Simulation summary

crystal & space group & theory & result \\
\hline
tetragonal Y$_2$Ni$_4$AuAs$_3$ (yttrium nickel gold arsenide) & P$\bar{4}$m2 & r2SCAN & absorption cross section per unit volume of a small sphere in water from 400 to 700 nm 19 μm²/μm³; absorption cross section per unit volume of a small sphere in water from 700 to 1350 nm 6.9 μm²/μm³ \\
rhombohedral Li$_3$LaSe$_3$ (lithium lanthanum selenide) & R$\bar{3}$ & r2SCAN & energy above hull (E$_{hull}$) 26 meV atom⁻¹; atomization energy per atom 4.05 eV atom⁻¹; mass density 3.90 g/cm^3 \\
monoclinic RbIn$_2$TaCl$_8$ (rubidium indium tantalum chloride) & P2/m & r²SCAN+rVV10 shifted to the HSE06 gap & calculated absorption onset energy minus bandgap 0.05 eV; direct absorption onset at α = 10 μm⁻¹ 1.74 eV; direct-transition absorption coefficient α(589 nm) 30 per μm; ideal solar cell efficiency for a 0.5 μm thick absorber with direct absorption only 28.1 % \\
tetragonal intermetallic NiPdPtAl & I$\bar{4}$m2 & r2SCAN & magnetic moment per atom 0.14 μ_B/atom \\